Relaxed structures from a DFT study of Si2H6 adsorbed on Mo(321) precovered with 7.2 Cl per nm²

They can include metastable forms and reference structures, such as a clean host or a free molecule. Learned potentials proposed many of the starting structures, and made any amorphous part.

A slab (Cl8H6Mo66Si2), relaxed in rev-vdW-DF2 with the first 30 atoms held:
82
Lattice="9.9571 0 0 -1.9914 11.1768 0 0 0 27.5" pbc="T T F"
Mo 0 0 6
Mo 7.966 1.863 6
Mo 5.974 3.726 6
Mo 3.983 5.588 6
Mo 1.991 7.451 6
Mo 0 9.314 6
Mo 2.987 0.532 6.841
Mo 0.996 2.395 6.841
Mo 8.961 4.258 6.841
Mo 6.97 6.121 6.841
Mo 4.978 7.983 6.841
Mo 2.987 9.846 6.841
Mo 5.974 1.065 7.683
Mo 3.983 2.927 7.683
Mo 1.991 4.79 7.683
Mo 0 6.653 7.683
Mo 7.966 8.516 7.683
Mo 5.974 10.379 7.683
Mo 8.961 1.597 8.525
Mo 6.97 3.46 8.525
Mo 4.978 5.322 8.525
Mo 2.987 7.185 8.525
Mo 0.996 9.048 8.525
Mo -0.996 10.911 8.525
Mo 3.983 0.266 9.366
Mo 1.991 2.129 9.366
Mo 0 3.992 9.366
Mo 7.966 5.854 9.366
Mo 5.974 7.717 9.366
Mo 3.983 9.58 9.366
Mo 6.99 0.781 10.216
Mo 4.989 2.664 10.212
Mo 3 4.535 10.2
Mo 1.003 6.415 10.204
Mo -0.969 8.274 10.225
Mo 6.995 10.119 10.232
Mo 7.994 3.169 11.036
Mo 5.998 5.046 10.996
Mo 0.041 1.289 11.089
Mo 4.022 6.917 11.054
Mo 2.031 8.773 11.124
Mo 0.042 10.634 11.096
Mo 0.997 3.731 11.825
Mo -0.97 5.616 11.842
Mo 5.023 0.017 11.895
Mo 2.984 1.858 11.878
Mo 7.019 7.426 11.856
Mo 4.999 9.314 11.933
Mo 5.969 2.338 12.709
Mo 3.987 4.156 12.723
Mo 2.08 6.049 12.729
Mo 7.972 0.513 12.812
Mo 0.055 7.868 12.816
Mo 7.987 9.723 12.804
Mo 8.957 3.025 13.416
Mo 4.98 6.637 13.441
Mo 1.02 1.167 13.55
Mo 6.919 4.786 13.465
Mo 3.015 8.57 13.571
Mo 1.078 10.474 13.585
Mo 1.946 3.485 14.305
Mo 0.025 5.231 14.27
Mo 5.994 8.953 14.298
Mo 3.986 1.67 14.384
Mo 7.792 7.122 14.393
Mo 3.988 10.937 14.385
Cl 8.877 1.347 15.109
H 6.334 4.327 15.131
Cl 3.162 6.558 15.111
Cl -0.908 10.436 15.091
Cl 0.039 7.462 15.425
Cl 2.207 9.629 15.731
Si 7.932 4.582 15.767
H 7.053 7.915 15.943
H -0.317 4.692 16.015
Cl 5.703 1.508 16.12
Cl 2.795 2.746 16.4
Cl 5.379 9.93 16.369
H 7.763 3.562 16.852
Si 7.197 6.58 16.905
H 5.798 6.42 17.395
H 8.086 7.09 17.993

A slab (Cl8H6Mo66Si2), relaxed in rev-vdW-DF2 with the first 30 atoms held:
82
Lattice="9.9571 0 0 -1.9914 11.1768 0 0 0 27.5" pbc="T T F"
Mo 0 0 6
Mo 7.966 1.863 6
Mo 5.974 3.726 6
Mo 3.983 5.588 6
Mo 1.991 7.451 6
Mo 0 9.314 6
Mo 2.987 0.532 6.841
Mo 0.996 2.395 6.841
Mo 8.961 4.258 6.841
Mo 6.97 6.121 6.841
Mo 4.978 7.983 6.841
Mo 2.987 9.846 6.841
Mo 5.974 1.065 7.683
Mo 3.983 2.927 7.683
Mo 1.991 4.79 7.683
Mo 0 6.653 7.683
Mo 7.966 8.516 7.683
Mo 5.974 10.379 7.683
Mo 8.961 1.597 8.525
Mo 6.97 3.46 8.525
Mo 4.978 5.322 8.525
Mo 2.987 7.185 8.525
Mo 0.996 9.048 8.525
Mo -0.996 10.911 8.525
Mo 3.983 0.266 9.366
Mo 1.991 2.129 9.366
Mo 0 3.992 9.366
Mo 7.966 5.854 9.366
Mo 5.974 7.717 9.366
Mo 3.983 9.58 9.366
Mo 6.986 0.789 10.215
Mo 4.986 2.664 10.199
Mo 2.993 4.534 10.209
Mo 1.006 6.41 10.211
Mo -0.965 8.262 10.227
Mo 7.003 10.105 10.206
Mo 7.987 3.182 11.02
Mo 5.997 5.042 10.998
Mo 0.04 1.288 11.072
Mo 4.023 6.92 11.06
Mo 2.032 8.774 11.13
Mo 0.042 10.637 11.094
Mo 0.982 3.731 11.84
Mo 5.003 0.02 11.896
Mo 2.964 1.861 11.902
Mo -0.968 5.586 11.859
Mo 7.024 7.423 11.859
Mo 5.001 9.308 11.91
Mo 7.963 0.532 12.72
Mo 5.954 2.35 12.713
Mo 3.994 4.188 12.697
Mo 2.09 6.044 12.757
Mo 0.062 7.864 12.823
Mo 7.988 9.758 12.793
Mo 4.99 6.647 13.444
Mo 8.935 2.893 13.488
Mo 6.931 4.764 13.46
Mo 1.018 1.145 13.558
Mo 3.036 8.6 13.571
Mo 1.084 10.481 13.588
Mo 1.859 3.479 14.294
Mo -0.029 5.268 14.265
Mo 6.011 8.997 14.274
Mo 4.069 1.742 14.39
Mo 7.788 7.138 14.387
Mo 4.098 11.005 14.369
H 6.236 4.426 15.104
Cl 3.172 6.614 15.106
Cl -0.971 10.409 15.075
Cl 0.055 7.478 15.407
Cl -0.002 2.088 15.677
Cl 2.249 9.685 15.722
Si 7.842 4.662 15.773
H 7.096 8.016 15.924
H -0.455 4.833 16.033
Cl 5.793 1.523 16.114
Cl 3.228 3.221 16.264
Cl 5.545 10.115 16.315
H 7.651 3.686 16.894
Si 7.117 6.686 16.892
H 5.7 6.587 17.343
H 7.998 7.156 18.003

A slab (Cl8H6Mo66Si2), relaxed in rev-vdW-DF2 with the first 30 atoms held:
82
Lattice="9.9571 0 0 -1.9914 11.1768 0 0 0 27.5" pbc="T T F"
Mo 0 0 6
Mo 7.966 1.863 6
Mo 5.974 3.726 6
Mo 3.983 5.588 6
Mo 1.991 7.451 6
Mo 0 9.314 6
Mo 2.987 0.532 6.841
Mo 0.996 2.395 6.841
Mo 8.961 4.258 6.841
Mo 6.97 6.121 6.841
Mo 4.978 7.983 6.841
Mo 2.987 9.846 6.841
Mo 5.974 1.065 7.683
Mo 3.983 2.927 7.683
Mo 1.991 4.79 7.683
Mo 0 6.653 7.683
Mo 7.966 8.516 7.683
Mo 5.974 10.379 7.683
Mo 8.961 1.597 8.525
Mo 6.97 3.46 8.525
Mo 4.978 5.322 8.525
Mo 2.987 7.185 8.525
Mo 0.996 9.048 8.525
Mo -0.996 10.911 8.525
Mo 3.983 0.266 9.366
Mo 1.991 2.129 9.366
Mo 0 3.992 9.366
Mo 7.966 5.854 9.366
Mo 5.974 7.717 9.366
Mo 3.983 9.58 9.366
Mo 6.984 0.818 10.216
Mo 5.003 2.682 10.22
Mo 3.008 4.54 10.239
Mo 1.012 6.377 10.21
Mo -0.984 8.26 10.207
Mo 6.982 10.135 10.206
Mo 2.028 8.753 11.03
Mo 0.02 10.621 11.02
Mo 0.042 1.319 11.07
Mo 8.004 3.171 11.066
Mo 6.005 5.049 11.09
Mo 4.022 6.889 11.096
Mo 4.994 0.024 11.847
Mo -0.956 5.603 11.85
Mo 3.04 1.853 11.869
Mo 1.011 3.743 11.911
Mo 6.974 7.461 11.865
Mo 4.993 9.325 11.883
Mo 0.014 7.894 12.719
Mo 8.008 0.456 12.777
Mo 6.017 2.308 12.823
Mo 3.989 4.155 12.819
Mo 1.976 6.068 12.825
Mo 8.012 9.756 12.779
Mo 2.977 8.601 13.424
Mo 0.992 10.361 13.447
Mo 1.008 1.082 13.464
Mo 8.968 3.089 13.484
Mo 7.016 4.781 13.451
Mo 4.985 6.764 13.599
Mo 8.034 7.192 14.247
Mo 3.824 1.489 14.34
Mo 5.83 9.027 14.311
Mo 2.001 3.349 14.362
Mo 3.935 10.843 14.359
Mo -0.079 5.276 14.474
Cl 9.046 1.252 15.081
Cl 2.826 6.93 15.149
H 0.682 9.532 15.147
Cl 5.203 4.889 15.153
Cl 5.978 1.939 15.427
Cl 7.997 9.379 15.399
H 2.977 2.418 15.678
Si 1.297 10.771 16.016
Cl 1.161 4.294 16.389
Cl 8.639 6.238 16.404
Cl 4.967 9.887 16.419
H 2.331 9.949 16.733
H 0.681 0.963 17.401
Si 1.84 0.115 17.801
H -0.648 10.05 18.47
H 2.684 0.88 18.771

A slab (Cl8H6Mo66Si2), relaxed in rev-vdW-DF2 with the first 30 atoms held:
82
Lattice="9.9571 0 0 -1.9914 11.1768 0 0 0 27.5" pbc="T T F"
Mo 0 0 6
Mo 7.966 1.863 6
Mo 5.974 3.726 6
Mo 3.983 5.588 6
Mo 1.991 7.451 6
Mo 0 9.314 6
Mo 2.987 0.532 6.841
Mo 0.996 2.395 6.841
Mo 8.961 4.258 6.841
Mo 6.97 6.121 6.841
Mo 4.978 7.983 6.841
Mo 2.987 9.846 6.841
Mo 5.974 1.065 7.683
Mo 3.983 2.927 7.683
Mo 1.991 4.79 7.683
Mo 0 6.653 7.683
Mo 7.966 8.516 7.683
Mo 5.974 10.379 7.683
Mo 8.961 1.597 8.525
Mo 6.97 3.46 8.525
Mo 4.978 5.322 8.525
Mo 2.987 7.185 8.525
Mo 0.996 9.048 8.525
Mo -0.996 10.911 8.525
Mo 3.983 0.266 9.366
Mo 1.991 2.129 9.366
Mo 0 3.992 9.366
Mo 7.966 5.854 9.366
Mo 5.974 7.717 9.366
Mo 3.983 9.58 9.366
Mo 6.987 0.789 10.206
Mo 4.996 2.674 10.209
Mo 3 4.532 10.204
Mo 1.006 6.404 10.21
Mo -0.97 8.264 10.225
Mo 6.989 10.122 10.221
Mo 5.998 5.039 11.019
Mo 0.041 1.296 11.083
Mo 8.014 3.159 11.057
Mo 4.029 6.905 11.055
Mo 2.033 8.774 11.066
Mo 0.035 10.629 11.089
Mo 5.012 0.02 11.868
Mo 2.965 1.875 11.902
Mo 1.023 3.742 11.882
Mo -0.972 5.592 11.858
Mo 7.026 7.428 11.86
Mo 5.004 9.325 11.915
Mo 5.974 2.317 12.702
Mo 2.115 6.085 12.736
Mo 7.981 0.482 12.784
Mo 4.036 4.181 12.803
Mo 0.062 7.865 12.81
Mo 7.992 9.746 12.8
Mo 8.926 2.906 13.479
Mo 6.966 4.798 13.455
Mo 4.998 6.667 13.452
Mo 2.982 8.689 13.48
Mo 1.051 10.368 13.478
Mo 1.052 1.165 13.572
Mo 4.093 1.621 14.284
Mo 1.802 3.53 14.326
Mo 0.014 5.238 14.293
Mo 5.943 8.925 14.29
Mo 7.812 7.144 14.406
Mo 3.933 10.963 14.449
Cl -0.951 10.377 15.048
H 6.468 4.235 15.123
Cl 3.117 6.862 15.101
Cl 8.146 1.228 15.2
Cl 3.973 3.87 15.411
Cl 0.092 7.501 15.406
Si 7.967 4.62 15.785
H 7.079 7.97 15.948
H -0.288 4.762 16.039
Cl 1.302 2.087 16.187
Cl 4.818 0.782 16.445
Cl 4.997 9.621 16.374
H 7.823 3.645 16.915
Si 7.198 6.63 16.906
H 5.795 6.46 17.381
H 8.079 7.112 18.012

A slab (Cl8H6Mo66Si2), relaxed in rev-vdW-DF2 with the first 30 atoms held:
82
Lattice="9.9571 0 0 -1.9914 11.1768 0 0 0 27.5" pbc="T T F"
Mo 0 0 6
Mo 7.966 1.863 6
Mo 5.974 3.726 6
Mo 3.983 5.588 6
Mo 1.991 7.451 6
Mo 0 9.314 6
Mo 2.987 0.532 6.841
Mo 0.996 2.395 6.841
Mo 8.961 4.258 6.841
Mo 6.97 6.121 6.841
Mo 4.978 7.983 6.841
Mo 2.987 9.846 6.841
Mo 5.974 1.065 7.683
Mo 3.983 2.927 7.683
Mo 1.991 4.79 7.683
Mo 0 6.653 7.683
Mo 7.966 8.516 7.683
Mo 5.974 10.379 7.683
Mo 8.961 1.597 8.525
Mo 6.97 3.46 8.525
Mo 4.978 5.322 8.525
Mo 2.987 7.185 8.525
Mo 0.996 9.048 8.525
Mo -0.996 10.911 8.525
Mo 3.983 0.266 9.366
Mo 1.991 2.129 9.366
Mo 0 3.992 9.366
Mo 7.966 5.854 9.366
Mo 5.974 7.717 9.366
Mo 3.983 9.58 9.366
Mo 6.992 0.799 10.209
Mo 4.997 2.672 10.224
Mo 3.01 4.525 10.204
Mo 1.009 6.396 10.23
Mo -0.972 8.249 10.206
Mo 6.985 10.125 10.23
Mo 0.035 1.314 11.071
Mo 8.015 3.166 11.061
Mo 6.013 5.043 11.072
Mo 4.031 6.892 11.06
Mo 2.028 8.764 11.076
Mo 0.043 10.611 11.063
Mo 3.006 1.859 11.832
Mo 1.01 3.715 11.901
Mo -0.978 5.602 11.865
Mo 6.982 7.451 11.897
Mo 4.993 9.33 11.863
Mo 2.994 11.174 11.906
Mo 5.973 2.325 12.7
Mo 2.008 6.043 12.698
Mo 7.978 9.768 12.703
Mo 7.942 0.466 12.817
Mo 3.981 4.189 12.797
Mo -0.015 7.899 12.821
Mo 0.997 1.022 13.471
Mo 8.952 3.082 13.509
Mo 6.984 4.752 13.467
Mo 4.979 6.802 13.508
Mo 2.992 8.476 13.466
Mo 0.98 10.522 13.513
Mo 2.027 3.4 14.267
Mo 7.975 7.159 14.341
Mo 3.977 10.896 14.343
Mo 3.89 1.57 14.362
Mo -0.065 5.28 14.386
Mo 5.885 9.011 14.359
Cl 9.044 1.233 15.131
Cl 5.079 4.957 15.127
Cl 1.086 8.651 15.114
H 2.565 1.878 15.864
Cl 7.695 8.94 16.024
Cl 5.605 1.471 16.105
Cl 1.682 4.879 16.147
Cl 8.571 5.859 16.374
Cl 4.547 9.542 16.353
Si 2.469 1.711 17.433
H 1.042 2.095 17.653
H 2.21 10.202 17.821
H -0.212 9.824 17.894
H 3.373 2.761 17.979
Si 0.9 10.738 18.273
H 0.91 10.914 19.759

A slab (Cl8H6Mo66Si2), relaxed in rev-vdW-DF2 with the first 30 atoms held:
82
Lattice="9.9571 0 0 -1.9914 11.1768 0 0 0 27.5" pbc="T T F"
Mo 0 0 6
Mo 7.966 1.863 6
Mo 5.974 3.726 6
Mo 3.983 5.588 6
Mo 1.991 7.451 6
Mo 0 9.314 6
Mo 2.987 0.532 6.841
Mo 0.996 2.395 6.841
Mo 8.961 4.258 6.841
Mo 6.97 6.121 6.841
Mo 4.978 7.983 6.841
Mo 2.987 9.846 6.841
Mo 5.974 1.065 7.683
Mo 3.983 2.927 7.683
Mo 1.991 4.79 7.683
Mo 0 6.653 7.683
Mo 7.966 8.516 7.683
Mo 5.974 10.379 7.683
Mo 8.961 1.597 8.525
Mo 6.97 3.46 8.525
Mo 4.978 5.322 8.525
Mo 2.987 7.185 8.525
Mo 0.996 9.048 8.525
Mo -0.996 10.911 8.525
Mo 3.983 0.266 9.366
Mo 1.991 2.129 9.366
Mo 0 3.992 9.366
Mo 7.966 5.854 9.366
Mo 5.974 7.717 9.366
Mo 3.983 9.58 9.366
Mo 6.99 0.781 10.216
Mo 4.989 2.664 10.212
Mo 3.001 4.535 10.2
Mo 1.003 6.415 10.204
Mo -0.969 8.274 10.224
Mo 6.995 10.119 10.232
Mo 7.993 3.168 11.036
Mo 5.998 5.046 10.996
Mo 0.042 1.289 11.089
Mo 4.022 6.917 11.053
Mo 2.031 8.773 11.124
Mo 0.042 10.633 11.096
Mo 0.997 3.731 11.825
Mo -0.97 5.615 11.841
Mo 5.023 0.016 11.895
Mo 2.984 1.858 11.878
Mo 7.019 7.426 11.856
Mo 4.999 9.313 11.933
Mo 5.969 2.338 12.709
Mo 3.987 4.156 12.723
Mo 2.081 6.049 12.729
Mo 7.972 0.513 12.812
Mo 0.055 7.867 12.816
Mo 7.987 9.723 12.804
Mo 8.957 3.024 13.415
Mo 4.981 6.637 13.441
Mo 1.02 1.167 13.549
Mo 6.92 4.786 13.465
Mo 3.016 8.57 13.571
Mo 1.078 10.475 13.585
Mo 1.947 3.485 14.305
Mo 0.026 5.229 14.27
Mo 5.995 8.951 14.299
Mo 3.987 1.67 14.383
Mo 7.792 7.12 14.393
Mo 3.989 10.937 14.385
Cl 8.877 1.347 15.109
H 6.338 4.324 15.134
Cl 3.164 6.558 15.11
Cl -0.907 10.437 15.092
Cl 0.042 7.463 15.421
Cl 2.209 9.629 15.73
Si 7.935 4.582 15.767
H 7.057 7.914 15.947
H -0.309 4.688 16.013
Cl 5.703 1.507 16.121
Cl 2.795 2.745 16.4
Cl 5.381 9.929 16.369
H 7.767 3.565 16.855
Si 7.205 6.58 16.91
H 5.807 6.418 17.404
H 8.097 7.084 17.998

A slab (Cl8H6Mo66Si2), relaxed in rev-vdW-DF2 with the first 30 atoms held:
82
Lattice="9.9571 0 0 -1.9914 11.1768 0 0 0 27.5" pbc="T T F"
Mo 0 0 6
Mo 7.966 1.863 6
Mo 5.974 3.726 6
Mo 3.983 5.588 6
Mo 1.991 7.451 6
Mo 0 9.314 6
Mo 2.987 0.532 6.841
Mo 0.996 2.395 6.841
Mo 8.961 4.258 6.841
Mo 6.97 6.121 6.841
Mo 4.978 7.983 6.841
Mo 2.987 9.846 6.841
Mo 5.974 1.065 7.683
Mo 3.983 2.927 7.683
Mo 1.991 4.79 7.683
Mo 0 6.653 7.683
Mo 7.966 8.516 7.683
Mo 5.974 10.379 7.683
Mo 8.961 1.597 8.525
Mo 6.97 3.46 8.525
Mo 4.978 5.322 8.525
Mo 2.987 7.185 8.525
Mo 0.996 9.048 8.525
Mo -0.996 10.911 8.525
Mo 3.983 0.266 9.366
Mo 1.991 2.129 9.366
Mo 0 3.992 9.366
Mo 7.966 5.854 9.366
Mo 5.974 7.717 9.366
Mo 3.983 9.58 9.366
Mo 6.995 0.802 10.213
Mo 4.996 2.67 10.214
Mo 3.01 4.534 10.203
Mo 1.006 6.397 10.225
Mo -0.976 8.263 10.218
Mo 6.987 10.133 10.229
Mo 0.034 1.306 11.088
Mo 8.01 3.165 11.064
Mo 6.018 5.041 11.067
Mo 4.031 6.893 11.06
Mo 2.033 8.76 11.075
Mo 0.033 10.613 11.078
Mo 3.006 1.87 11.796
Mo 1.009 3.717 11.906
Mo -0.976 5.606 11.864
Mo 6.986 7.456 11.88
Mo 5.01 9.338 11.881
Mo 2.995 11.174 11.9
Mo 5.965 2.321 12.714
Mo 2 6.032 12.716
Mo 7.934 0.48 12.835
Mo 3.988 4.19 12.779
Mo 0.033 7.876 12.807
Mo 8.009 9.752 12.791
Mo 1.016 1.064 13.501
Mo 8.933 3.095 13.509
Mo 6.985 4.747 13.474
Mo 4.979 6.78 13.506
Mo 2.993 8.483 13.466
Mo 1.01 10.535 13.492
Mo 3.958 1.603 14.312
Mo 2.047 3.338 14.251
Mo 8.002 7.14 14.3
Mo 5.826 8.995 14.308
Mo -0.052 5.29 14.431
Mo 3.96 10.885 14.4
Cl 9.021 1.288 15.148
Cl 5.074 4.945 15.136
Cl 1.141 8.674 15.114
Cl 7.969 9.362 15.458
Cl 5.178 1.243 16.315
Cl 1.488 4.484 16.262
Cl 8.698 6.158 16.422
Cl 4.753 9.611 16.398
H 0.541 9.374 18.102
H 1.126 0.166 18.197
H 6.995 8.394 18.661
Si -0.346 10.185 18.991
Si 7.844 8.87 19.795
H 0.472 10.713 20.123
H 8.379 7.68 20.523
H 6.991 9.661 20.73

A slab (Cl8H6Mo66Si2), relaxed in rev-vdW-DF2 with the first 30 atoms held:
82
Lattice="9.9571 0 0 -1.9914 11.1768 0 0 0 27.5" pbc="T T F"
Mo 0 0 6
Mo 7.966 1.863 6
Mo 5.974 3.726 6
Mo 3.983 5.588 6
Mo 1.991 7.451 6
Mo 0 9.314 6
Mo 2.987 0.532 6.841
Mo 0.996 2.395 6.841
Mo 8.961 4.258 6.841
Mo 6.97 6.121 6.841
Mo 4.978 7.983 6.841
Mo 2.987 9.846 6.841
Mo 5.974 1.065 7.683
Mo 3.983 2.927 7.683
Mo 1.991 4.79 7.683
Mo 0 6.653 7.683
Mo 7.966 8.516 7.683
Mo 5.974 10.379 7.683
Mo 8.961 1.597 8.525
Mo 6.97 3.46 8.525
Mo 4.978 5.322 8.525
Mo 2.987 7.185 8.525
Mo 0.996 9.048 8.525
Mo -0.996 10.911 8.525
Mo 3.983 0.266 9.366
Mo 1.991 2.129 9.366
Mo 0 3.992 9.366
Mo 7.966 5.854 9.366
Mo 5.974 7.717 9.366
Mo 3.983 9.58 9.366
Mo 6.996 0.801 10.212
Mo 4.997 2.67 10.214
Mo 3.009 4.533 10.203
Mo 1.005 6.396 10.226
Mo -0.976 8.263 10.218
Mo 6.988 10.133 10.229
Mo 0.035 1.306 11.087
Mo 8.011 3.165 11.063
Mo 6.018 5.041 11.066
Mo 4.031 6.892 11.059
Mo 2.032 8.76 11.076
Mo 0.033 10.613 11.08
Mo 3.007 1.87 11.797
Mo 1.01 3.716 11.908
Mo -0.976 5.606 11.865
Mo 6.985 7.456 11.88
Mo 5.01 9.337 11.881
Mo 2.996 11.173 11.9
Mo 5.966 2.323 12.709
Mo 1.999 6.032 12.717
Mo 7.935 0.479 12.832
Mo 3.989 4.19 12.779
Mo 0.032 7.876 12.81
Mo 8.009 9.753 12.793
Mo 1.017 1.064 13.502
Mo 8.934 3.096 13.508
Mo 6.982 4.746 13.473
Mo 4.978 6.78 13.506
Mo 2.991 8.481 13.465
Mo 1.012 10.536 13.496
Mo 3.958 1.604 14.312
Mo 2.047 3.338 14.251
Mo 7.998 7.14 14.3
Mo 5.823 8.995 14.307
Mo -0.054 5.287 14.432
Mo 3.962 10.889 14.392
Cl 9.018 1.287 15.144
Cl 5.072 4.943 15.134
Cl 1.136 8.671 15.113
Cl 7.961 9.356 15.467
Cl 5.234 1.289 16.288
Cl 1.48 4.47 16.268
Cl 8.693 6.149 16.417
Cl 4.737 9.606 16.395
H 1.258 10.211 17.893
Si 1.267 10.351 19.381
H 5.347 1.575 19.599
H 4.44 10.582 19.626
H 2.084 0.008 19.781
H 1.118 8.993 19.984
Si 5.249 0.177 20.114
H 5.282 0.215 21.606

A slab (Cl8Mo66), relaxed in rev-vdW-DF2 with the first 30 atoms held:
74
Lattice="9.9571 0 0 -1.9914 11.1768 0 0 0 27.5" pbc="T T F"
Mo 0 0 6
Mo 7.966 1.863 6
Mo 5.974 3.726 6
Mo 3.983 5.588 6
Mo 1.991 7.451 6
Mo 0 9.314 6
Mo 2.987 0.532 6.841
Mo 0.996 2.395 6.841
Mo 8.961 4.258 6.841
Mo 6.97 6.121 6.841
Mo 4.978 7.983 6.841
Mo 2.987 9.846 6.841
Mo 5.974 1.065 7.683
Mo 3.983 2.927 7.683
Mo 1.991 4.79 7.683
Mo 0 6.653 7.683
Mo 7.966 8.516 7.683
Mo 5.974 10.379 7.683
Mo 8.961 1.597 8.525
Mo 6.97 3.46 8.525
Mo 4.978 5.322 8.525
Mo 2.987 7.185 8.525
Mo 0.996 9.048 8.525
Mo -0.996 10.911 8.525
Mo 3.983 0.266 9.366
Mo 1.991 2.129 9.366
Mo 0 3.992 9.366
Mo 7.966 5.854 9.366
Mo 5.974 7.717 9.366
Mo 3.983 9.58 9.366
Mo 6.988 0.79 10.211
Mo 4.999 2.673 10.209
Mo 3.006 4.531 10.209
Mo 1.012 6.391 10.205
Mo -0.976 8.259 10.221
Mo 6.981 10.131 10.216
Mo 6.009 5.038 11.05
Mo 0.045 1.298 11.095
Mo 8.018 3.153 11.058
Mo 4.013 6.902 11.066
Mo 2.041 8.774 11.059
Mo 0.039 10.639 11.082
Mo 6.993 7.452 11.811
Mo 5.021 0.024 11.872
Mo 2.98 1.865 11.913
Mo 1.031 3.724 11.879
Mo -0.982 5.575 11.889
Mo 5.007 9.321 11.934
Mo 5.994 2.325 12.714
Mo 0.001 7.912 12.714
Mo 7.991 0.466 12.797
Mo 4.031 4.176 12.796
Mo 2.015 6.08 12.76
Mo 7.992 9.754 12.788
Mo 6.95 4.846 13.417
Mo 8.92 2.984 13.494
Mo 4.995 6.655 13.473
Mo 2.956 8.68 13.491
Mo 1.052 10.336 13.476
Mo 1.068 1.144 13.604
Mo 4.115 1.611 14.298
Mo 1.828 3.526 14.312
Mo -0.022 5.218 14.291
Mo 7.922 7.147 14.31
Mo 6.02 8.853 14.281
Mo 3.949 10.944 14.447
Cl 2.994 6.873 15.114
Cl -0.89 10.25 15.069
Cl 8.158 1.317 15.197
Cl 4.055 3.891 15.38
Cl 1.38 2.014 16.131
Cl -0.87 6.347 16.308
Cl 5.132 9.606 16.343
Cl 4.848 0.735 16.444
